Simulation summary

[r2SCAN+D4] C12Cl8N4Se2 [C2/m]: formation enthalpy = 0.26 eV atom⁻¹
[GGA-PBEsol] BeMnS2 [I-42d]: formation enthalpy = -0.80 eV atom⁻¹
[PET-OMAD-S (machine-learned potential)] ordered Sn2.5Ge1.5C [R3m]: formation enthalpy = 0.54 eV atom⁻¹
[N12] GeS4Zn3 [Pmm2]: formation enthalpy = -0.51 eV atom⁻¹
[r²SCAN] Fe2O4Zn [Imma]: formation enthalpy = -1.65 eV atom⁻¹; vs lab value: Fe2O4Zn (Fd-3m): formation enthalpy -1171.6 kJ/mol, or -1.7347 eV/atom (298 K)
[SevenNet-0 (machine-learned potential)] Mo8Ni [I4/mmm]: formation enthalpy = -0.04 eV atom⁻¹
[PET-OMat-S (machine-learned potential)] CP4Si2 [Aea2]: formation enthalpy = 0.30 eV atom⁻¹
[HSE] ordered Ta0.5Nb0.5C [P-6m2]: formation enthalpy = -0.61 eV atom⁻¹
[LDA] Pt7Rh2 [Fmmm] (remark: doubtful: it includes the strain energy of another functional's geometry): formation enthalpy = 0.00 eV atom⁻¹
[r2SCAN-L] Co3Ni2 [P-3m1] (remark: doubtful: it includes the strain energy of another functional's geometry): formation enthalpy = 0.01 eV atom⁻¹
[LAK] CsFS3 [R3m]: formation enthalpy = -0.71 eV atom⁻¹
[GGA-PBEsol] Cd3Mg2S4Se [Imm2]: formation enthalpy = -0.91 eV atom⁻¹
[GGA-PBEsol] BiFe2NaO6 [R3], ferromagnetic: formation enthalpy = -1.34 eV atom⁻¹
[MACE-MPA-0 (machine-learned potential)] CsMnCoCl6 [P312]: formation enthalpy = -1.22 eV atom⁻¹
[PET-MAD-S 1.6 (machine-learned potential)] GaIr3La2Si4 [P-4m2]: formation enthalpy = -0.94 eV atom⁻¹
[HSE] La2ZnPtO6 [P21/c] (remark: doubtful: it includes the strain energy of another functional's geometry): formation enthalpy = -2.35 eV atom⁻¹